{"formula": "InMe3 adsorbed on α-cristobalite SiO2(101) with 4.9 single silanols per nm²", "case": "molecularly adsorbed at 0.61 per nm²", "xc": "ωB97M-V//r2SCAN+rVV10", "remark": "the same calculation in r2SCAN+rVV10 missed its lab check", "adsorption energy (negative if bound) [eV]": -0.85}